| crystal | system | theory | remark | result |
|---|---|---|---|---|
| ligand exchange between [WO2F(OH)2(H2O)]⁻ and HF yielding [WO2F2(OH)(H2O)]⁻ and H2O in aqueous solution | - | PBE0-D3(BJ)/SMD//B3LYP-D4 with 12 explicit outer waters | not checked against measurements, and ωB97M-V/SMD's mean absolute error on binding constants is 1.8 log units | log10 of the equilibrium constant at 25 °C 2.1 |
| aqueous equilibrium [B(OH)4]⁻ + C6H6O2 ⇌ [B(C6H4O2)(OH)2]⁻ + 2 H2O | ligand, in any protonation state: catecholate | ωB97M-V/SMD//B3LYP-D4 with 12 explicit outer waters plus a DLPNO-CCSD(T) correction found without them | not checked against measurements, and ωB97M-V/SMD's mean absolute error on binding constants is 1.8 log units | log10 of the equilibrium constant at 25 °C 5.2 |
| ligand exchange between [Sb(OH)6]⁻ and H2O2 yielding [Sb(HO2)(OH)5]⁻ and H2O in aqueous solution | ligand, in any protonation state: peroxide | DLPNO-CCSD(T)/CBS//B3LYP-D4 plus ωB97M-V/SMD solvation with no outer waters | not checked against measurements, and ωB97M-V/SMD's mean absolute error on binding constants is 8.1 log units | log10 of the equilibrium constant at 25 °C -0.2 |
| reaction [Ge(C3H3O4)(OH)3] + C3H4O4 ⇌ [Ge(C3H2O4)2(H2O)2] + H2O in aqueous solution | ligand, in any protonation state: malonate | ωB97M-V/C-PCM//B3LYP-D4 with no outer waters | not checked against measurements, and ωB97M-V/SMD's mean absolute error on binding constants is 8.1 log units | log10 of the equilibrium constant at 25 °C -5.3 |
| ligand exchange between [SiO(OH)3]⁻ and C2H2O4 yielding [Si(C2O4)(OH)3]⁻ and H2O in aqueous solution | ligand, in any protonation state: oxalate | ωB97M-V/SMD//B3LYP-D4 with 12 explicit outer waters | not checked against measurements, and ωB97M-V/SMD's mean absolute error on binding constants is 1.8 log units | log10 of the equilibrium constant at 25 °C 5.0; standard Gibbs energy of reaction at 25 °C -28.8 kJ/mol |
| ligand exchange between [MoO3(OH)]⁻ and C6H8O7 yielding [MoO2(C6H6O7)(OH)]⁻ and H2O in aqueous solution | ligand, in any protonation state: citrate | ωB97M-V/SMD//B3LYP-D4 with no outer waters | not checked against measurements, and ωB97M-V/SMD's mean absolute error on binding constants is 8.1 log units | log10 of the equilibrium constant at 25 °C 6.2; standard Gibbs energy of reaction at 25 °C -35.5 kJ/mol |
| ligand exchange between [WO3(OH)]⁻ and C6H8O7 yielding [WO2(C6H6O7)(OH)]⁻ and H2O in aqueous solution | ligand, in any protonation state: citrate | PBE0-D3(BJ)/SMD//B3LYP-D4 with 12 explicit outer waters | not checked against measurements, and ωB97M-V/SMD's mean absolute error on binding constants is 1.8 log units | log10 of the equilibrium constant at 25 °C 7.4 |
| the aqueous equilibrium [Ti(OH)4(H2O)2] + C4H6O6 ⇌ [Ti(C4H4O6)(OH)2(H2O)2] + 2 H2O | ligand, in any protonation state: L-tartrate | ωB97M-V/C-PCM//B3LYP-D4 with no outer waters | not checked against measurements, and ωB97M-V/SMD's mean absolute error on binding constants is 8.1 log units | log10 of the equilibrium constant at 25 °C 10.1 |
| uptake of one C6H6O molecule by [Ti(OH)4(H2O)2](aq) to produce [Ti(C6H5O)(OH)3(H2O)](aq) with loss of 2 H2O | ligand, in any protonation state: phenolate | DLPNO-CCSD(T)/CBS//B3LYP-D4 plus ωB97M-V/SMD solvation with no outer waters | not checked against measurements, and ωB97M-V/SMD's mean absolute error on binding constants is 8.1 log units | log10 of the equilibrium constant at 25 °C 2.8 |
| reaction [MoF2(OH)2(H2O)2] + HF ⇌ [MoF3(OH)(H2O)2] + H2O in aqueous solution | - | PBE0-D3(BJ)/SMD//B3LYP-D4 with no outer waters | not checked against measurements, and ωB97M-V/SMD's mean absolute error on binding constants is 8.1 log units | log10 of the equilibrium constant at 25 °C 6.0 |
| reaction [HfF3(OH)(H2O)2] + HF ⇌ [HfF4(H2O)2] + H2O in aqueous solution | - | r2SCAN-D4/SMD//B3LYP-D4 with 12 explicit outer waters | not checked against measurements, and ωB97M-V/SMD's mean absolute error on binding constants is 1.8 log units | log10 of the equilibrium constant at 25 °C 3.7 |
| aqueous-phase conversion of [Sb(OH)3] to [SbCl(OH)2] with uptake of Cl⁻ and H⁺ and release of H2O | - | ωB97M-V/C-PCM//B3LYP-D4 with no outer waters and a literature proton hydration energy | not checked against measurements, and ωB97M-V/SMD's mean absolute error on binding constants is 8.1 log units | log10 of the equilibrium constant at 25 °C 1.9 |
| the aqueous equilibrium [AsO2(OH)2]⁻ + H4SiO4 ⇌ [AsO2(H3SiO4)(OH)]⁻ + H2O | ligand, in any protonation state: silicate | ωB97M-V/SMD//B3LYP-D4 with 12 explicit outer waters plus a DLPNO-CCSD(T) correction found without them | not checked against measurements, and ωB97M-V/SMD's mean absolute error on binding constants is 1.8 log units | log10 of the equilibrium constant at 25 °C -2.1 |
| uptake of H⁺ and Cl⁻ ions by the [Sb(OH)6]⁻ anion in aqueous medium to form [SbCl(OH)5]⁻ plus H2O | - | r2SCAN-D4/SMD//B3LYP-D4 with 12 explicit outer waters | not checked against measurements, and ωB97M-V/SMD's mean absolute error on binding constants is 1.8 log units | log10 of the equilibrium constant at 25 °C -1.6 |
| uptake of one C6H6O2 molecule by [Ti(OH)4(H2O)2](aq) to produce [Ti(C6H4O2)(OH)2(H2O)2](aq) with loss of 2 H2O | ligand, in any protonation state: catecholate | ωB97M-V/SMD//B3LYP-D4 with 12 explicit outer waters | not checked against measurements, and ωB97M-V/SMD's mean absolute error on binding constants is 1.8 log units | log10 of the equilibrium constant at 25 °C 6.3; standard Gibbs energy of reaction at 25 °C -35.9 kJ/mol |
| aqueous-phase ligand substitution step [TiO(H2O)5]²⁺ + NH3 ⇄ [TiO(NH3)(H2O)4]²⁺ + H2O | - | r2SCAN-D4/SMD//B3LYP-D4 with no outer waters | not checked against measurements, and ωB97M-V/SMD's mean absolute error on binding constants is 8.1 log units | log10 of the equilibrium constant at 25 °C 5.4 |
| ligand exchange [Hf(OH)4(H2O)2] + H2PO2⁻ + H⁺ → [Hf(H2PO2)(OH)3(H2O)2] + H2O in water | ligand, in any protonation state: hypophosphite | LC-ωPBE-D3(BJ)/SMD//B3LYP-D4 with no outer waters and a literature proton hydration energy | not checked against measurements, and ωB97M-V/SMD's mean absolute error on binding constants is 8.1 log units | log10 of the equilibrium constant at 25 °C 14.6 |
| reaction [Si(C6H5O2)(OH)3] + C6H6O2 ⇌ [Si(C6H5O2)2(OH)2] + H2O in aqueous solution | ligand, in any protonation state: catecholate | r2SCAN-D4/SMD//B3LYP-D4 with no outer waters | not checked against measurements, and ωB97M-V/SMD's mean absolute error on binding constants is 8.1 log units | log10 of the equilibrium constant at 25 °C -2.8 |
| aqueous equilibrium [Sb(OH)3] + NO3⁻ + H⁺ ⇌ [Sb(NO3)(OH)2(H2O)] | ligand, in any protonation state: nitrate | r2SCAN-D4/SMD//B3LYP-D4 with 12 explicit outer waters | not checked against measurements, and ωB97M-V/SMD's mean absolute error on binding constants is 1.8 log units | log10 of the equilibrium constant at 25 °C -2.4 |
| uptake of one C2H6O2 molecule by [WO2(OH)2(H2O)2](aq) to produce [WO2(C2H5O2)(OH)(H2O)](aq) with loss of 2 H2O | ligand, in any protonation state: ethylene glycol | r2SCAN-D4/SMD//B3LYP-D4 with 12 explicit outer waters | not checked against measurements, and ωB97M-V/SMD's mean absolute error on binding constants is 1.8 log units | log10 of the equilibrium constant at 25 °C 5.5 |
| the aqueous equilibrium [Hf(OH)2(H2O)6]²⁺ + C4H6O6 ⇌ [Hf(C4H4O6)(H2O)6]²⁺ + 2 H2O | ligand, in any protonation state: L-tartrate | r2SCAN-D4/SMD//B3LYP-D4 with no outer waters | not checked against measurements, and ωB97M-V/SMD's mean absolute error on binding constants is 8.1 log units | log10 of the equilibrium constant at 25 °C 7.0 |
| aqueous-phase ligand substitution step [GeCl3(OH)3]²⁻ + H⁺ + Cl⁻ ⇄ [GeCl4(OH)2]²⁻ + H2O | - | ωB97M-V/SMD//B3LYP-D4 with 12 explicit outer waters plus a DLPNO-CCSD(T) correction found without them | not checked against measurements, and ωB97M-V/SMD's mean absolute error on binding constants is 1.8 log units; a species often fell apart among outer waters | log10 of the equilibrium constant at 25 °C 0.0 |
| ligand exchange between [VO2F(OH)]⁻ and HF yielding [VO2F2]⁻ and H2O in aqueous solution | - | ωB97M-V/SMD//B3LYP-D4 with no outer waters | not checked against measurements, and ωB97M-V/SMD's mean absolute error on binding constants is 8.1 log units | log10 of the equilibrium constant at 25 °C 6.5; standard Gibbs energy of reaction at 25 °C -37.3 kJ/mol |
| the aqueous equilibrium [TaO(OH)3(H2O)2] + C2H5NO2 ⇌ [TaO(C2H4NO2)(OH)2(H2O)] + 2 H2O | ligand, in any protonation state: glycinate | ωB97M-V/SMD//B3LYP-D4 with no outer waters | not checked against measurements, and ωB97M-V/SMD's mean absolute error on binding constants is 8.1 log units | log10 of the equilibrium constant at 25 °C 6.5; standard Gibbs energy of reaction at 25 °C -37.2 kJ/mol |
| reaction [WO2(OH)2(H2O)2] + C2H4O2 ⇌ [WO2(C2H4O2)(OH)2(H2O)] + H2O in aqueous solution | ligand, in any protonation state: acetate | PBE0-D3(BJ)/SMD//B3LYP-D4 with 12 explicit outer waters | not checked against measurements, and ωB97M-V/SMD's mean absolute error on binding constants is 1.8 log units | log10 of the equilibrium constant at 25 °C -0.2 |
| ligand exchange between [Ge(OH)5]⁻ and C2H4O2 yielding [Ge(C2H3O2)(OH)4]⁻ and H2O in aqueous solution | ligand, in any protonation state: acetate | PBE0-D3(BJ)/SMD//B3LYP-D4 with 12 explicit outer waters | not checked against measurements, and ωB97M-V/SMD's mean absolute error on binding constants is 1.8 log units | log10 of the equilibrium constant at 25 °C 3.8 |
| [Hf(OH)6]2- + H4SiO4 = [Hf(H3SiO4)(OH)5]2- + H2O (aqueous) | ligand, in any protonation state: silicate | PBE0-D3(BJ)/SMD//B3LYP-D4 with no outer waters | not checked against measurements, and ωB97M-V/SMD's mean absolute error on binding constants is 8.1 log units | log10 of the equilibrium constant at 25 °C 9.1 |
| reaction [Ta(H3SiO4)(OH)4(H2O)] + H4SiO4 ⇌ [Ta(H3SiO4)2(OH)3(H2O)] + H2O in aqueous solution | ligand, in any protonation state: silicate | r2SCAN-D4/SMD//B3LYP-D4 with 12 explicit outer waters | not checked against measurements, and ωB97M-V/SMD's mean absolute error on binding constants is 1.8 log units | log10 of the equilibrium constant at 25 °C -2.0 |
| aqueous-phase conversion of [Zr(OH)4(H2O)2] to [ZrCl(OH)3(H2O)2] with uptake of Cl⁻ and H⁺ and release of H2O | - | DLPNO-CCSD(T)/CBS//B3LYP-D4 plus ωB97M-V/SMD solvation with no outer waters and a literature proton hydration energy | not checked against measurements, and ωB97M-V/SMD's mean absolute error on binding constants is 8.1 log units | log10 of the equilibrium constant at 25 °C 12.9 |
| uptake of one C6H8O7 molecule by [Sb(OH)3](aq) to produce [Sb(C6H6O7)(OH)](aq) with loss of 2 H2O | ligand, in any protonation state: citrate | LC-ωPBE-D3(BJ)/SMD//B3LYP-D4 with no outer waters | not checked against measurements, and ωB97M-V/SMD's mean absolute error on binding constants is 8.1 log units | log10 of the equilibrium constant at 25 °C 5.7 |
| uptake of H⁺ and Cl⁻ ions by the [VO2(OH)2]⁻ anion in aqueous medium to form [VO2Cl(OH)]⁻ plus H2O | - | ωB97M-V/C-PCM//B3LYP-D4 with no outer waters and a literature proton hydration energy | not checked against measurements, and ωB97M-V/SMD's mean absolute error on binding constants is 8.1 log units | log10 of the equilibrium constant at 25 °C 3.9 |
| uptake of one C4H6O6 molecule by [B(OH)3](aq) to produce [B(C4H4O6)(OH)](aq) with loss of 2 H2O | ligand, in any protonation state: L-tartrate | ωB97M-V/SMD//B3LYP-D4 with no outer waters | not checked against measurements, and ωB97M-V/SMD's mean absolute error on binding constants is 8.1 log units | log10 of the equilibrium constant at 25 °C -2.8; standard Gibbs energy of reaction at 25 °C 15.7 kJ/mol |